crystal	system	method	remark	XPS chemical shift of Zr 3d5/2 from the substrate component [eV]	Zr 3d5/2 BE shift from the substrate line (initial-state part only) [eV]	final-state contribution to the Zr 3d5/2 core-level shift relative to the substrate peak [eV]
hydroxylated monoclinic ZrO2(-111) surface (4.5 bridging OH/nm²)	surface Zr atom (bonded to 6 O, and to F of the adsorbate; 1.4 Å below the adsorbate-free surface's top heavy atom; one of 2 alike) beside reacted F2 (split into 2 × F (on Zr)), adsorption density 0.75 nm⁻²	r²SCAN ΔSCF on r²SCAN+rVV10 geometries	its lab check passed, but had no case like this; other products may be lower; less sure for a transition metal in a compound	0.20	-0.02	0.22